Calculated properties

[HSE06] a Si vacancy near the interface of HfO2/SiO2 on Si0.75Ge0.25(001) strained to Si, 1.7 Å into the Si0.75Ge0.25 from interface 1, the upper (001) face of Si0.75Ge0.25 against SiO2, at a site bonded to 1 Ge + 3 Si (remark: one site in one model; a metastable level; a nearby site is lower; a lower state of another sort isn't counted; includes a wider rearrangement of the stack; this method missed its lab check): (0/-1) charge transition level above the VBM of Si0.75Ge0.25 = 0.40 eV, trap depth below the Si0.75Ge0.25 conduction band edge, 0/-1 transition = 0.52 eV, Et − Ev (0/-1), a-SiO2 = 4.62 eV, CTL (0/-1) depth below the a-SiO2 CBM = 2.86 eV, Et − Ev (0/-1), a-HfO2 = 3.86 eV, CTL (0/-1) depth below the a-HfO2 CBM = 1.70 eV
[r2SCAN] a Ge dangling bond (backed by two Si and one Ge) near the interface of SiO2 on relaxed Si0.75Ge0.25(001), 1.4 Å into the Si0.75Ge0.25 from interface 1 (remark: one site in one model; the same calculation in HSE06 failed its lab check on Si and SiC): (0/-1) charge transition level above the VBM of Si0.75Ge0.25 = 0.54 eV
[HISS] a Si vacancy near the interface of pseudomorphic Si0.75Ge0.25 on Si(001), 7.5 Å into the Si from interface 1, at a site bonded to 4 Si (remark: one site in one model; one charge is only metastable; the same calculation in HSE06 missed its lab check): (+2/+1) charge transition level above the VBM of Si0.75Ge0.25 = -0.10 eV